ωB97X-D3(BJ) predicts that gaseous TiCpCl⁺ (doublet, cation of: chloro(cyclopentadienyl)titanium) has a ZPE correction of 2.338 eV.
ωB97X-D3(BJ) predicts that gaseous MoO2(NMe2)2⁻ (doublet, anion of: bis(dimethylamido)dioxomolybdenum) has a ZPE correction of 4.588 eV.
ωB97X-D3(BJ) predicts that gaseous SeBr3⁻ (singlet, anion of: selenium tribromide) has a ZPE correction of 0.057 eV.
ωB97X-D3(BJ) gives gaseous FeMe2 (name: dimethyliron) a ZPE correction of 1.858 eV.
ωB97X-D3(BJ) predicts that gaseous C2F5I (name: pentafluoroiodoethane) has a ZPE correction of 0.727 eV, a lowest harmonic vibrational wavenumber of 67 1/cm and a highest harmonic frequency of 1349 1/cm.
ωB97X-D3(BJ) predicts that gaseous GaF3(NHMe2)⁻ (doublet, in loosely held pieces, anion of: (dimethylamine)trifluorogallium) has a ZPE correction of 2.703 eV.
ωB97X-D3(BJ) gives gaseous RhCp(CO)(NCMe)⁻ (doublet, rearranged, anion of: (acetonitrile)(carbonyl)(cyclopentadienyl)rhodium) a ZPE correction of 3.730 eV.
ωB97X-D3(BJ) gives gaseous SnOCl2⁺ (doublet, cation of: dichlorooxotin) a ZPE correction of 0.121 eV.
ωB97X-D3(BJ) gives gaseous VOBr2 (name: dibromooxovanadium) a ZPE correction of 0.138 eV.
ωB97X-D3(BJ) gives gaseous Te(tBu)F⁺ (doublet, cation of: (tert-butyl)fluorotellurium) a ZPE correction of 3.363 eV.
ωB97X-D3(BJ) gives gaseous SO(OH) (name: hydroxooxosulfur) a ZPE correction of 0.461 eV.
ωB97X-D3(BJ) predicts that gaseous Ti(NMe2)(OH)2⁺ (singlet, cation of: (dimethylamido)dihydroxotitanium) has a ZPE correction of 2.976 eV.
ωB97X-D3(BJ) gives gaseous AuCl(PF3)⁻ (doublet, anion of: chloro(trifluorophosphine)gold) a ZPE correction of 0.259 eV, a lowest harmonic vibrational wavenumber of 72 1/cm and a highest harmonic frequency of 810 1/cm.
ωB97X-D3(BJ) gives gaseous IrCp(CO)(N2)⁺ (doublet, cation of: carbonyl(cyclopentadienyl)(dinitrogen)iridium) a ZPE correction of 2.786 eV.
ωB97X-D3(BJ) predicts that gaseous ZrCl4 (name: zirconium tetrachloride) has a ZPE correction of 0.139 eV, a lowest harmonic vibrational wavenumber of 97 1/cm and a highest harmonic frequency of 442 1/cm.
ωB97X-D3(BJ) predicts that gaseous MgCl(OtBu)⁻ (doublet, anion of: (tert-butoxo)chloromagnesium) has a ZPE correction of 3.434 eV.
ωB97X-D3(BJ) gives gaseous SnF4(SMe2)⁺ (doublet, in loosely held pieces, cation of: (dimethyl sulfide)tetrafluorotin) a ZPE correction of 2.286 eV.
ωB97X-D3(BJ) gives gaseous TeCl(SMe)⁻ (doublet, anion of: chloro(methanethiolato)tellurium) a ZPE correction of 1.069 eV, a lowest harmonic vibrational wavenumber of 47 1/cm and a highest harmonic frequency of 3146 1/cm.
ωB97X-D3(BJ) gives gaseous MgMe⁻ (singlet, anion of: methylmagnesium) a ZPE correction of 0.878 eV, a lowest harmonic vibrational wavenumber of 365 1/cm and a highest harmonic frequency of 3033 1/cm.
ωB97X-D3(BJ) gives gaseous Zn(OtBu)2⁻ (doublet, anion of: bis(tert-butoxo)zinc) a ZPE correction of 6.795 eV.
ωB97X-D3(BJ) gives gaseous InF3(OMe2)⁻ (doublet, in loosely held pieces, anion of: (dimethyl ether)trifluoroindium) a ZPE correction of 2.331 eV.
ωB97X-D3(BJ) gives gaseous MoF5(OH)⁺ (doublet, cation of: pentafluoro(hydroxo)molybdenum) a ZPE correction of 0.669 eV, a lowest harmonic vibrational wavenumber of 120 1/cm and a highest harmonic frequency of 3617 1/cm.
ωB97X-D3(BJ) predicts that gaseous SbH2(NEtMe)⁺ (doublet, cation of: (ethylmethylamido)dihydridoantimony) (remark: the ion is at best metastable) has a ZPE correction of 3.372 eV.
ωB97X-D3(BJ) gives gaseous Et2S (name: diethyl sulfide) a ZPE correction of 3.658 eV.